{"formula": "hexagonal-diamond Ge", "case": "(10-11) facet, H-terminated 17.1 Å slab", "xc": "MS2", "remark": "doubtful: it includes the strain energy of another functional's geometry", "surface energy referenced to the bulk and molecular H2 [J m-2]": 0.311}
{"formula": "wurtzite Si0.5Ge0.5", "sg": "P63mc", "case": "(11-20) facet, H-terminated 3.9 Å slab", "xc": "PBE", "surface energy referenced to the bulk and molecular H2 [J m-2]": 0.221}